Relaxed structures from a DFT study of Ir(Me-amd)(CO)2 adsorbed on Ir(111) precovered with 6.2 CN per nm²

They can include metastable forms and reference structures, such as a clean host or a free molecule. Learned potentials proposed many of the starting structures, and made any amorphous part.

A slab (C16H9Ir151N12O2), relaxed in rev-vdW-DF2 with the first 100 atoms held:
190
Lattice="13.643 0 0 -6.8215 11.8152 0 0 0 32.5" pbc="T T F"
Ir 1.364 0.788 6
Ir 4.093 0.788 6
Ir 6.821 0.788 6
Ir 9.55 0.788 6
Ir 12.279 0.788 6
Ir 0 3.151 6
Ir 2.729 3.151 6
Ir 5.457 3.151 6
Ir 8.186 3.151 6
Ir 10.914 3.151 6
Ir -1.364 5.514 6
Ir 1.364 5.514 6
Ir 4.093 5.514 6
Ir 6.822 5.514 6
Ir 9.55 5.514 6
Ir -2.729 7.877 6
Ir 0 7.877 6
Ir 2.729 7.877 6
Ir 5.457 7.877 6
Ir 8.186 7.877 6
Ir -4.093 10.24 6
Ir -1.364 10.24 6
Ir 1.364 10.24 6
Ir 4.093 10.24 6
Ir 6.822 10.24 6
Ir 0 0 8.228
Ir 2.729 0 8.228
Ir 5.457 0 8.228
Ir 8.186 0 8.228
Ir 10.914 0 8.228
Ir -1.364 2.363 8.228
Ir 1.364 2.363 8.228
Ir 4.093 2.363 8.228
Ir 6.822 2.363 8.228
Ir 9.55 2.363 8.228
Ir -2.729 4.726 8.228
Ir 0 4.726 8.228
Ir 2.729 4.726 8.228
Ir 5.457 4.726 8.228
Ir 8.186 4.726 8.228
Ir -4.093 7.089 8.228
Ir -1.364 7.089 8.228
Ir 1.364 7.089 8.228
Ir 4.093 7.089 8.228
Ir 6.821 7.089 8.228
Ir -5.457 9.452 8.228
Ir -2.729 9.452 8.228
Ir 0 9.452 8.228
Ir 2.729 9.452 8.228
Ir 5.457 9.452 8.228
Ir 0 1.575 10.456
Ir 2.729 1.575 10.456
Ir 5.457 1.575 10.456
Ir 8.186 1.575 10.456
Ir 10.914 1.575 10.456
Ir -1.364 3.938 10.456
Ir 1.364 3.938 10.456
Ir 4.093 3.938 10.456
Ir 6.822 3.938 10.456
Ir 9.55 3.938 10.456
Ir -2.729 6.301 10.456
Ir 0 6.301 10.456
Ir 2.729 6.301 10.456
Ir 5.457 6.301 10.456
Ir 8.186 6.301 10.456
Ir -4.093 8.665 10.456
Ir -1.364 8.665 10.456
Ir 1.364 8.665 10.456
Ir 4.093 8.665 10.456
Ir 6.821 8.665 10.456
Ir -5.457 11.027 10.456
Ir -2.729 11.027 10.456
Ir 0 11.027 10.456
Ir 2.729 11.027 10.456
Ir 5.457 11.027 10.456
Ir 1.364 0.788 12.684
Ir 4.093 0.788 12.684
Ir 6.821 0.788 12.684
Ir 9.55 0.788 12.684
Ir 12.279 0.788 12.684
Ir 0 3.151 12.684
Ir 2.729 3.151 12.684
Ir 5.457 3.151 12.684
Ir 8.186 3.151 12.684
Ir 10.914 3.151 12.684
Ir -1.364 5.514 12.684
Ir 1.364 5.514 12.684
Ir 4.093 5.514 12.684
Ir 6.822 5.514 12.684
Ir 9.55 5.514 12.684
Ir -2.729 7.877 12.684
Ir 0 7.877 12.684
Ir 2.729 7.877 12.684
Ir 5.457 7.877 12.684
Ir 8.186 7.877 12.684
Ir -4.093 10.24 12.684
Ir -1.364 10.24 12.684
Ir 1.364 10.24 12.684
Ir 4.093 10.24 12.684
Ir 6.822 10.24 12.684
Ir 10.917 0.002 14.902
Ir 6.834 2.348 14.936
Ir -1.364 2.374 14.9
Ir 1.376 2.357 14.885
Ir 4.108 2.366 14.923
Ir 0.004 4.732 14.89
Ir 2.731 4.734 14.891
Ir 5.457 4.716 14.898
Ir 8.187 4.724 14.903
Ir 10.917 4.71 14.901
Ir -4.093 7.089 14.891
Ir -1.341 7.102 14.937
Ir 1.366 7.09 14.943
Ir 4.094 7.089 14.887
Ir 6.835 7.085 14.911
Ir 0.002 9.447 14.94
Ir 2.73 9.448 14.9
Ir 5.478 9.447 14.903
Ir -5.459 9.464 14.918
Ir -2.729 9.462 14.896
Ir -6.815 11.812 14.883
Ir -4.086 11.801 14.914
Ir -1.362 11.81 14.936
Ir 1.363 11.81 14.881
Ir 9.558 2.361 14.963
Ir 0.032 1.586 17.038
Ir 1.377 3.892 17.041
Ir -2.73 6.341 17.035
Ir 5.48 6.306 17.044
Ir 5.453 11.005 17.044
Ir 2.716 1.576 17.057
Ir 8.216 1.601 17.135
Ir -1.351 3.93 17.149
Ir 4.1 3.922 17.126
Ir 6.797 3.938 17.062
Ir 9.561 3.906 17.125
Ir 0.024 6.324 17.124
Ir -4.107 8.645 17.051
Ir -1.366 8.644 17.133
Ir 4.114 8.671 17.059
Ir 0.036 11.037 17.132
Ir 2.779 11.012 17.054
Ir 5.427 1.601 17.188
Ir 10.951 1.571 17.209
Ir 2.742 6.326 17.155
Ir 8.18 6.301 17.166
Ir 6.82 8.646 17.198
Ir 1.404 8.66 17.199
Ir -2.753 11.032 17.155
Ir -5.482 11.054 17.249
C 7.659 0.054 18.718
C -0.802 4.922 18.74
C 3.327 5.362 18.749
C 8.844 5.351 18.749
C -2.3 9.966 18.738
C 11.452 1.477 19.055
C 5.09 1.553 19.12
C 6.964 8.413 19.135
C -5.854 11.406 19.113
C 1.466 8.726 19.153
N 8.246 0.829 19.426
N 9.352 4.504 19.433
N -0.277 5.762 19.422
N -1.909 9.039 19.4
N 3.793 4.51 19.454
H 4.404 10.146 20.04
N 11.906 1.414 20.136
N -6.205 11.694 20.197
N 4.84 1.463 20.263
N 7.091 8.255 20.291
N 1.522 8.815 20.321
C 4.446 9.929 21.126
H 5.227 9.175 21.284
H 3.464 9.534 21.418
Ir 13.078 0.732 21.649
C 0.522 2.329 21.599
O 1.119 3.299 21.564
H 8.76 0.571 21.883
N 4.761 11.13 21.861
H 10.611 3.015 22.053
C 10.751 0.15 22.47
H 2.162 10.752 22.535
C 2.466 11.798 22.653
N 11.469 1.233 22.847
C 10.891 2.555 23.016
C -6.403 11.781 23.061
H 11.612 3.204 23.53
H 8.974 0.349 23.64
H 9.989 2.484 23.641
O -5.825 11.293 23.918

A slab (C16H9Ir151N12O2), relaxed in rev-vdW-DF2 with the first 100 atoms held:
190
Lattice="13.643 0 0 -6.8215 11.8152 0 0 0 32.5" pbc="T T F"
Ir 1.364 0.788 6
Ir 4.093 0.788 6
Ir 6.821 0.788 6
Ir 9.55 0.788 6
Ir 12.279 0.788 6
Ir 0 3.151 6
Ir 2.729 3.151 6
Ir 5.457 3.151 6
Ir 8.186 3.151 6
Ir 10.914 3.151 6
Ir -1.364 5.514 6
Ir 1.364 5.514 6
Ir 4.093 5.514 6
Ir 6.822 5.514 6
Ir 9.55 5.514 6
Ir -2.729 7.877 6
Ir 0 7.877 6
Ir 2.729 7.877 6
Ir 5.457 7.877 6
Ir 8.186 7.877 6
Ir -4.093 10.24 6
Ir -1.364 10.24 6
Ir 1.364 10.24 6
Ir 4.093 10.24 6
Ir 6.822 10.24 6
Ir 0 0 8.228
Ir 2.729 0 8.228
Ir 5.457 0 8.228
Ir 8.186 0 8.228
Ir 10.914 0 8.228
Ir -1.364 2.363 8.228
Ir 1.364 2.363 8.228
Ir 4.093 2.363 8.228
Ir 6.822 2.363 8.228
Ir 9.55 2.363 8.228
Ir -2.729 4.726 8.228
Ir 0 4.726 8.228
Ir 2.729 4.726 8.228
Ir 5.457 4.726 8.228
Ir 8.186 4.726 8.228
Ir -4.093 7.089 8.228
Ir -1.364 7.089 8.228
Ir 1.364 7.089 8.228
Ir 4.093 7.089 8.228
Ir 6.821 7.089 8.228
Ir -5.457 9.452 8.228
Ir -2.729 9.452 8.228
Ir 0 9.452 8.228
Ir 2.729 9.452 8.228
Ir 5.457 9.452 8.228
Ir 0 1.575 10.456
Ir 2.729 1.575 10.456
Ir 5.457 1.575 10.456
Ir 8.186 1.575 10.456
Ir 10.914 1.575 10.456
Ir -1.364 3.938 10.456
Ir 1.364 3.938 10.456
Ir 4.093 3.938 10.456
Ir 6.822 3.938 10.456
Ir 9.55 3.938 10.456
Ir -2.729 6.301 10.456
Ir 0 6.301 10.456
Ir 2.729 6.301 10.456
Ir 5.457 6.301 10.456
Ir 8.186 6.301 10.456
Ir -4.093 8.665 10.456
Ir -1.364 8.665 10.456
Ir 1.364 8.665 10.456
Ir 4.093 8.665 10.456
Ir 6.821 8.665 10.456
Ir -5.457 11.027 10.456
Ir -2.729 11.027 10.456
Ir 0 11.027 10.456
Ir 2.729 11.027 10.456
Ir 5.457 11.027 10.456
Ir 1.364 0.788 12.684
Ir 4.093 0.788 12.684
Ir 6.821 0.788 12.684
Ir 9.55 0.788 12.684
Ir 12.279 0.788 12.684
Ir 0 3.151 12.684
Ir 2.729 3.151 12.684
Ir 5.457 3.151 12.684
Ir 8.186 3.151 12.684
Ir 10.914 3.151 12.684
Ir -1.364 5.514 12.684
Ir 1.364 5.514 12.684
Ir 4.093 5.514 12.684
Ir 6.822 5.514 12.684
Ir 9.55 5.514 12.684
Ir -2.729 7.877 12.684
Ir 0 7.877 12.684
Ir 2.729 7.877 12.684
Ir 5.457 7.877 12.684
Ir 8.186 7.877 12.684
Ir -4.093 10.24 12.684
Ir -1.364 10.24 12.684
Ir 1.364 10.24 12.684
Ir 4.093 10.24 12.684
Ir 6.822 10.24 12.684
Ir 10.916 0.001 14.902
Ir 1.385 2.348 14.912
Ir 6.832 2.346 14.929
Ir -1.363 2.371 14.903
Ir 4.105 2.369 14.913
Ir 0.004 4.727 14.889
Ir 2.729 4.736 14.889
Ir 5.46 4.72 14.892
Ir 8.186 4.723 14.904
Ir 10.915 4.713 14.9
Ir -4.094 7.093 14.899
Ir -1.344 7.1 14.922
Ir 1.366 7.086 14.946
Ir 4.094 7.09 14.884
Ir 6.841 7.087 14.911
Ir 2.727 9.445 14.901
Ir 5.477 9.446 14.905
Ir -5.455 9.452 14.94
Ir -2.731 9.461 14.897
Ir -6.816 11.807 14.883
Ir -4.099 11.808 14.914
Ir -1.354 11.809 14.905
Ir 1.367 11.807 14.884
Ir 9.556 2.359 14.966
Ir 0.004 9.445 14.953
Ir 0.017 1.581 17.038
Ir 1.372 3.909 17.038
Ir -2.72 6.299 17.017
Ir 5.483 6.309 17.041
Ir -2.728 11.021 17.044
Ir 5.447 11.006 17.046
Ir 2.676 1.588 17.126
Ir 8.199 1.596 17.139
Ir 6.8 3.932 17.058
Ir 9.562 3.901 17.127
Ir 4.11 3.954 17.1
Ir 0.027 6.318 17.125
Ir -1.332 8.688 17.133
Ir 4.108 8.674 17.058
Ir 2.773 11.01 17.054
Ir 5.454 1.598 17.151
Ir 10.938 1.561 17.218
Ir -1.357 3.928 17.152
Ir 2.739 6.327 17.165
Ir 8.173 6.285 17.163
Ir 6.82 8.637 17.189
Ir -4.094 8.668 17.156
Ir 1.399 8.661 17.2
Ir -5.485 11.044 17.236
Ir -0.002 11.021 17.168
C 4.305 1.447 18.732
C -0.8 4.912 18.745
C 7.492 0.128 18.757
C 8.834 5.344 18.751
C 3.385 5.385 18.752
C -2.968 8.645 18.757
C 11.437 1.464 19.061
C 6.872 8.371 19.129
C -5.893 11.347 19.102
C 1.47 8.739 19.155
N 3.341 1.417 19.447
N 9.349 4.514 19.449
N 3.906 4.554 19.445
N -0.272 5.746 19.43
N -1.978 8.683 19.436
N 8.048 0.929 19.459
N 11.894 1.397 20.142
H 4.309 10.188 20.113
N -6.26 11.613 20.185
N 6.94 8.182 20.285
N 1.525 8.832 20.322
C 4.388 9.969 21.196
H 5.161 9.202 21.326
O 1.166 3.263 21.443
C 0.564 2.297 21.512
H 3.411 9.589 21.521
Ir 13.091 0.723 21.639
H 8.798 0.636 21.86
N 4.751 11.164 21.921
H 10.69 3.079 22.028
C 10.769 0.225 22.511
C 9.301 0.106 22.689
H 2.155 10.875 22.656
N 11.519 1.297 22.856
C 10.977 2.637 22.999
C -6.366 11.795 23.044
H 11.725 3.281 23.478
H 8.982 0.563 23.635
H 10.087 2.609 23.645
O -5.771 11.322 23.898

A slab (C16H9Ir151N12O2), relaxed in rev-vdW-DF2 with the first 100 atoms held:
190
Lattice="13.643 0 0 -6.8215 11.8152 0 0 0 32.5" pbc="T T F"
Ir 1.364 0.788 6
Ir 4.093 0.788 6
Ir 6.821 0.788 6
Ir 9.55 0.788 6
Ir 12.279 0.788 6
Ir 0 3.151 6
Ir 2.729 3.151 6
Ir 5.457 3.151 6
Ir 8.186 3.151 6
Ir 10.914 3.151 6
Ir -1.364 5.514 6
Ir 1.364 5.514 6
Ir 4.093 5.514 6
Ir 6.822 5.514 6
Ir 9.55 5.514 6
Ir -2.729 7.877 6
Ir 0 7.877 6
Ir 2.729 7.877 6
Ir 5.457 7.877 6
Ir 8.186 7.877 6
Ir -4.093 10.24 6
Ir -1.364 10.24 6
Ir 1.364 10.24 6
Ir 4.093 10.24 6
Ir 6.822 10.24 6
Ir 0 0 8.228
Ir 2.729 0 8.228
Ir 5.457 0 8.228
Ir 8.186 0 8.228
Ir 10.914 0 8.228
Ir -1.364 2.363 8.228
Ir 1.364 2.363 8.228
Ir 4.093 2.363 8.228
Ir 6.822 2.363 8.228
Ir 9.55 2.363 8.228
Ir -2.729 4.726 8.228
Ir 0 4.726 8.228
Ir 2.729 4.726 8.228
Ir 5.457 4.726 8.228
Ir 8.186 4.726 8.228
Ir -4.093 7.089 8.228
Ir -1.364 7.089 8.228
Ir 1.364 7.089 8.228
Ir 4.093 7.089 8.228
Ir 6.821 7.089 8.228
Ir -5.457 9.452 8.228
Ir -2.729 9.452 8.228
Ir 0 9.452 8.228
Ir 2.729 9.452 8.228
Ir 5.457 9.452 8.228
Ir 0 1.575 10.456
Ir 2.729 1.575 10.456
Ir 5.457 1.575 10.456
Ir 8.186 1.575 10.456
Ir 10.914 1.575 10.456
Ir -1.364 3.938 10.456
Ir 1.364 3.938 10.456
Ir 4.093 3.938 10.456
Ir 6.822 3.938 10.456
Ir 9.55 3.938 10.456
Ir -2.729 6.301 10.456
Ir 0 6.301 10.456
Ir 2.729 6.301 10.456
Ir 5.457 6.301 10.456
Ir 8.186 6.301 10.456
Ir -4.093 8.665 10.456
Ir -1.364 8.665 10.456
Ir 1.364 8.665 10.456
Ir 4.093 8.665 10.456
Ir 6.821 8.665 10.456
Ir -5.457 11.027 10.456
Ir -2.729 11.027 10.456
Ir 0 11.027 10.456
Ir 2.729 11.027 10.456
Ir 5.457 11.027 10.456
Ir 1.364 0.788 12.684
Ir 4.093 0.788 12.684
Ir 6.821 0.788 12.684
Ir 9.55 0.788 12.684
Ir 12.279 0.788 12.684
Ir 0 3.151 12.684
Ir 2.729 3.151 12.684
Ir 5.457 3.151 12.684
Ir 8.186 3.151 12.684
Ir 10.914 3.151 12.684
Ir -1.364 5.514 12.684
Ir 1.364 5.514 12.684
Ir 4.093 5.514 12.684
Ir 6.822 5.514 12.684
Ir 9.55 5.514 12.684
Ir -2.729 7.877 12.684
Ir 0 7.877 12.684
Ir 2.729 7.877 12.684
Ir 5.457 7.877 12.684
Ir 8.186 7.877 12.684
Ir -4.093 10.24 12.684
Ir -1.364 10.24 12.684
Ir 1.364 10.24 12.684
Ir 4.093 10.24 12.684
Ir 6.822 10.24 12.684
Ir 8.195 -0.001 14.919
Ir 10.908 0.003 14.904
Ir 13.627 -0.001 14.883
Ir 1.385 2.381 14.908
Ir 4.1 2.365 14.947
Ir 6.81 2.369 14.9
Ir 9.558 2.366 14.896
Ir 12.268 2.369 14.882
Ir -2.723 4.725 14.908
Ir 0 4.742 14.9
Ir 5.463 4.732 14.945
Ir 8.194 4.729 14.92
Ir -4.086 7.088 14.929
Ir -1.381 7.105 14.934
Ir 1.357 7.102 14.88
Ir 6.826 7.081 14.882
Ir -5.451 9.441 14.873
Ir -2.734 9.446 14.921
Ir -0.011 9.457 14.916
Ir 2.72 9.466 14.936
Ir 5.447 9.465 14.911
Ir -4.086 11.814 14.872
Ir -1.372 11.805 14.903
Ir 2.738 4.732 14.954
Ir 4.096 7.094 14.96
Ir -0.003 1.55 17.009
Ir 8.243 1.611 17.033
Ir 6.803 8.706 17.033
Ir -5.497 11.026 17.015
Ir 2.687 1.594 17.112
Ir 5.458 1.605 17.098
Ir -1.343 3.923 17.12
Ir 1.397 3.938 17.107
Ir 9.602 3.917 17.145
Ir -2.716 6.337 17.129
Ir -0.033 6.325 17.096
Ir 2.776 6.301 17.118
Ir 5.434 6.334 17.122
Ir 8.17 6.33 17.126
Ir 1.359 8.721 17.128
Ir 4.107 8.699 17.136
Ir -2.782 11.023 17.108
Ir 0.011 11.026 17.135
Ir 10.924 1.529 17.222
Ir 4.1 3.937 17.19
Ir 6.854 3.893 17.157
Ir -4.125 8.678 17.161
Ir -1.391 8.693 17.18
Ir 2.704 11.054 17.189
Ir 5.505 11.055 17.166
C 1.299 7.136 18.467
C 3.275 0.085 18.69
C 6.29 0.247 18.69
C -0.215 3.825 18.717
C 10.153 4.938 18.738
C 7.042 6.438 18.723
C 7.303 3.573 19.047
C 4.07 3.944 19.138
C -1.221 8.833 19.128
C -4.506 8.925 19.065
C 10.973 0.637 19.194
N 2.125 6.561 19.19
N 3.046 11.445 19.228
N 5.313 11.519 19.201
N 6.011 6.486 19.341
N 2.697 0.907 19.353
N 5.793 1.116 19.356
N 0.746 3.759 19.432
N -3.001 5.797 19.419
H 0.113 1.056 19.541
Ir 4.252 9.829 19.788
C 13.333 0.117 19.945
H -6.373 11.141 19.882
H 8.305 0.893 19.974
N 7.712 3.345 20.124
H 1.196 10.934 20.098
H 10.036 2.292 20.224
H 11.811 2.364 20.178
N -4.832 9.181 20.163
C 1.945 11.731 20.17
C 10.952 1.689 20.279
N 4.05 3.962 20.311
N -1.007 8.973 20.273
C 2.968 8.769 20.677
C 5.564 8.813 20.708
H 13.084 0.281 21.005
H 2.341 11.745 21.197
H 10.998 1.225 21.28
O 2.21 8.325 21.415
O 6.269 8.373 21.496

A slab (C16H9Ir151N12O2), relaxed in rev-vdW-DF2 with the first 100 atoms held:
190
Lattice="13.643 0 0 -6.8215 11.8152 0 0 0 32.5" pbc="T T F"
Ir 1.364 0.788 6
Ir 4.093 0.788 6
Ir 6.821 0.788 6
Ir 9.55 0.788 6
Ir 12.279 0.788 6
Ir 0 3.151 6
Ir 2.729 3.151 6
Ir 5.457 3.151 6
Ir 8.186 3.151 6
Ir 10.914 3.151 6
Ir -1.364 5.514 6
Ir 1.364 5.514 6
Ir 4.093 5.514 6
Ir 6.822 5.514 6
Ir 9.55 5.514 6
Ir -2.729 7.877 6
Ir 0 7.877 6
Ir 2.729 7.877 6
Ir 5.457 7.877 6
Ir 8.186 7.877 6
Ir -4.093 10.24 6
Ir -1.364 10.24 6
Ir 1.364 10.24 6
Ir 4.093 10.24 6
Ir 6.822 10.24 6
Ir 0 0 8.228
Ir 2.729 0 8.228
Ir 5.457 0 8.228
Ir 8.186 0 8.228
Ir 10.914 0 8.228
Ir -1.364 2.363 8.228
Ir 1.364 2.363 8.228
Ir 4.093 2.363 8.228
Ir 6.822 2.363 8.228
Ir 9.55 2.363 8.228
Ir -2.729 4.726 8.228
Ir 0 4.726 8.228
Ir 2.729 4.726 8.228
Ir 5.457 4.726 8.228
Ir 8.186 4.726 8.228
Ir -4.093 7.089 8.228
Ir -1.364 7.089 8.228
Ir 1.364 7.089 8.228
Ir 4.093 7.089 8.228
Ir 6.821 7.089 8.228
Ir -5.457 9.452 8.228
Ir -2.729 9.452 8.228
Ir 0 9.452 8.228
Ir 2.729 9.452 8.228
Ir 5.457 9.452 8.228
Ir 0 1.575 10.456
Ir 2.729 1.575 10.456
Ir 5.457 1.575 10.456
Ir 8.186 1.575 10.456
Ir 10.914 1.575 10.456
Ir -1.364 3.938 10.456
Ir 1.364 3.938 10.456
Ir 4.093 3.938 10.456
Ir 6.822 3.938 10.456
Ir 9.55 3.938 10.456
Ir -2.729 6.301 10.456
Ir 0 6.301 10.456
Ir 2.729 6.301 10.456
Ir 5.457 6.301 10.456
Ir 8.186 6.301 10.456
Ir -4.093 8.665 10.456
Ir -1.364 8.665 10.456
Ir 1.364 8.665 10.456
Ir 4.093 8.665 10.456
Ir 6.821 8.665 10.456
Ir -5.457 11.027 10.456
Ir -2.729 11.027 10.456
Ir 0 11.027 10.456
Ir 2.729 11.027 10.456
Ir 5.457 11.027 10.456
Ir 1.364 0.788 12.684
Ir 4.093 0.788 12.684
Ir 6.821 0.788 12.684
Ir 9.55 0.788 12.684
Ir 12.279 0.788 12.684
Ir 0 3.151 12.684
Ir 2.729 3.151 12.684
Ir 5.457 3.151 12.684
Ir 8.186 3.151 12.684
Ir 10.914 3.151 12.684
Ir -1.364 5.514 12.684
Ir 1.364 5.514 12.684
Ir 4.093 5.514 12.684
Ir 6.822 5.514 12.684
Ir 9.55 5.514 12.684
Ir -2.729 7.877 12.684
Ir 0 7.877 12.684
Ir 2.729 7.877 12.684
Ir 5.457 7.877 12.684
Ir 8.186 7.877 12.684
Ir -4.093 10.24 12.684
Ir -1.364 10.24 12.684
Ir 1.364 10.24 12.684
Ir 4.093 10.24 12.684
Ir 6.822 10.24 12.684
Ir 5.474 -0.001 14.918
Ir 8.194 0.004 14.907
Ir 10.92 0.003 14.911
Ir 1.389 2.344 14.915
Ir 6.827 2.345 14.922
Ir 9.559 2.349 14.92
Ir -1.363 2.376 14.917
Ir 4.11 2.373 14.928
Ir -2.728 4.727 14.882
Ir 0.001 4.725 14.889
Ir 2.737 4.732 14.89
Ir 5.461 4.722 14.895
Ir 8.192 4.716 14.89
Ir -4.078 7.099 14.909
Ir -1.362 7.1 14.907
Ir 1.382 7.104 14.934
Ir 4.101 7.094 14.899
Ir 6.833 7.095 14.893
Ir 5.481 9.442 14.916
Ir -5.45 9.459 14.941
Ir -2.732 9.46 14.887
Ir -0.005 9.45 14.938
Ir 2.731 9.451 14.904
Ir -4.092 11.814 14.913
Ir 6.817 11.793 14.921
Ir 0.027 1.595 17.049
Ir 5.513 6.297 17.044
Ir -2.722 11.015 17.041
Ir 2.738 11.072 17.043
Ir 2.697 1.603 17.132
Ir -1.325 3.929 17.105
Ir 1.348 3.925 17.052
Ir 4.13 3.943 17.103
Ir 9.524 3.935 17.052
Ir 6.848 3.958 17.067
Ir -2.747 6.261 17.138
Ir 0.047 6.293 17.05
Ir 8.185 6.258 17.059
Ir -1.355 8.647 17.119
Ir 1.375 8.607 17.135
Ir 4.095 8.619 17.116
Ir -4.086 8.652 17.149
Ir 5.474 11.048 17.096
Ir 5.484 1.572 17.163
Ir 8.195 1.595 17.212
Ir 10.937 1.599 17.213
Ir 2.716 6.312 17.169
Ir 6.869 8.617 17.173
Ir -0.007 11.038 17.166
Ir -5.455 11.049 17.251
C 3.45 5.401 18.733
C 4.371 9.736 18.672
C 0.757 10.137 18.726
C 4.347 1.465 18.75
C -2.046 5.393 18.752
C -2.974 8.743 18.76
C 11.491 1.598 19.055
C 6.993 8.338 19.113
C -5.793 11.431 19.117
C 8.257 1.623 19.171
N 4.023 4.597 19.418
N 1.304 9.314 19.41
N 4.774 10.61 19.386
N 3.376 1.474 19.455
N -2.009 8.809 19.468
N -1.515 4.682 19.553
N 11.992 1.555 20.114
N -6.114 11.79 20.187
N 8.334 1.625 20.342
N 7.064 8.169 20.272
O 1.27 3.667 20.783
C 0.72 2.7 21.031
Ir -0.282 1.142 21.56
H 10.859 3.414 21.722
H 5.686 9.699 21.77
H 3.934 9.998 21.819
C 4.889 10.208 22.325
N 5.164 11.632 22.369
H 9.147 0.907 22.539
C 11.301 3.241 22.716
N 11.924 1.933 22.822
C 0.927 0.716 22.935
C 11.228 0.774 22.88
H -1.59 4.017 22.908
H 4.86 9.799 23.348
C 9.832 0.631 23.362
H 10.509 3.33 23.475
H 2.803 11.41 23.654
O 1.654 0.444 23.776
H 9.635 1.296 24.213
